DFT results

r2SCAN+rVV10 gives Sr2SnSe3 [Immm] an average Bader charge of Sr of 1.50 e, an average Bader charge of Sn of 0.93 e and an average Bader charge of Se of -1.31 e.
r2SCAN predicts that RuRh5 [Cmmm] has a bare plasma frequency ω_pl of 7.64 eV, an rms band velocity at the Fermi level of 5.36 ×10⁵ m/s, a product of resistivity and mean free path of 4.82 ×10⁻¹⁶ Ω m², a minimum plasma frequency of 6.48 eV, a largest intraband plasma frequency of 8.48 eV and a ρ × λ (best axis) of 4.03 ×10⁻¹⁶ Ω m².
r2SCAN predicts that Sr2YZn4Si4 [Immm] has a ρ × λ (worst axis) of 56.8 ×10⁻¹⁶ Ω m².
r2SCAN predicts that MgHf2Nb [P4/mmm] has a bare plasma frequency ω_pl of 4.41 eV, an rms band velocity at the Fermi level of 3.80 ×10⁵ m/s, a product of resistivity and mean free path of 10.3 ×10⁻¹⁶ Ω m², a minimum plasma frequency of 3.80 eV, a largest intraband plasma frequency of 4.69 eV and a ρ × λ (best axis) of 9.06 ×10⁻¹⁶ Ω m².